Bi at the Σ5 (001) twist grain boundary in bcc Mo (0.99 nm² per solute atom) was studied in PBEsol (remark: the same calculation in r2SCAN missed its lab check), where its segregation energy from a substitutional site in bulk Mo (negative if bound) (most stable site) equals -1.24 eV.